First-principles data

Crystal & System & Theory & Remark & C_Q (e²qQ/h) of ⁷¹Ga [MHz] \\
\hline
amorphous InGaZnO4 quenched at 270 K/ps & Ga atom (bonded to 4 O at 1.80 to 1.92 Å) (the higher in coupling of 2 such), defect-free, quenched sample 2 & r²SCAN with semicore states & such values missed their lab check; a learned potential made the glass & 17.7 \\